AuCoCl3 (Cmc21) by PET-OMat-S+D3(BJ) (machine-learned potential) (remark: without LO-TO splitting) → highest optical phonon frequency at Γ 332 cm^-1
InAl3PSb3 (Pmm2) by SOGGA11 (remark: without LO-TO splitting) → highest optical phonon frequency at Γ 357 cm^-1
CaCo2O3 (Cmmm) by MACE-MPA-0 (machine-learned potential) (remark: without LO-TO splitting) → highest optical phonon frequency at Γ 417 cm^-1
FeCoNi2 (Pmm2) by MACE-MPA-0 (machine-learned potential) (remark: without LO-TO splitting) → highest optical phonon frequency at Γ 255 cm^-1
MgZn2WN4 (I-42m) by PET-MAD-S 1.6 (machine-learned potential) (remark: without LO-TO splitting) → highest optical phonon frequency at Γ 843 cm^-1
Cr3Fe5 (Cmmm) by PET-OMat-S (machine-learned potential) (remark: without LO-TO splitting) → highest optical phonon frequency at Γ 291 cm^-1
LaInGa (P63/mmc) by PET-OMAD-S (machine-learned potential) (remark: without LO-TO splitting) → highest optical phonon frequency at Γ 185 cm^-1
Hf3MoSe6 (R-3) by SevenNet-l3i5 (machine-learned potential) (remark: without LO-TO splitting) → highest optical phonon frequency at Γ 243 cm^-1